Calculated properties

AlCl/Ni2Al3(10-11) (Al-terminated) by r2SCAN+rVV10//rev-vdW-DF2 (remark: the same calculation in rev-vdW-DF2 missed its lab check) -> adsorption energy (negative if bound) -2.60 eV, formation energy (against Al(s), HCl(g) and H2(g)) -1.83 eV
amorphous In2O3, In atom (neighbours O at 2.08, 2.10, 2.11, 2.21 and 2.22 Å; nearest metal In at 3.31 Å; 2.68 Å from the defect) at interstitial H (charge +1; as a hydroxyl; nearest metals In at 2.7 Å, In at 2.7 Å, In at 2.7 Å, In at 3.2 Å and In at 3.8 Å) by HSE06 on r2SCAN geometries (remark: such values missed their lab check, which had only other elements; a learned potential made the glass; the structure isn't a minimum in HSE06) -> quadrupole coupling C_Q of ¹¹⁵In 216 MHz, field-gradient asymmetry η 0.49